r²SCAN gives an O atom (bonded to 2 In and 2 Zn at 2.02 to 2.19 Å) in amorphous InGaZnO4 (cooled at 3 K/ps) (defect-free, quenched sample 2) (remark: such values missed their lab check; a learned potential made the glass) a ¹⁷O quadrupolar coupling constant C_Q of -2.91 MHz and an asymmetry parameter η of the electric field gradient tensor of 0.52.